With transition-state theory on HSE06-D3(BJ)//r2SCAN+rVV10, we obtain for the reaction O-SiH2Me* + O3 → O-SiHMe(OOOH)* (oxidant's insertion; following O-H* + SiH3Me → O-SiH2Me* + H2; the grafted Si is bonded to one O of the surface) on hydroxylated α-cristobalite SiO<sub>2</sub>(101) with 4.9 single silanols per nm² (1.63 nm² simulation cell) (remark: not checked against measurements; one determinant describes ozone poorly) a log10 of the rate constant of crossing the barrier in s⁻¹ (from the adsorbed state, 300 °C) of 8.9 and a log10 of the rate constant of crossing the barrier in s⁻¹ (from the adsorbed state, 400 °C) of 9.3.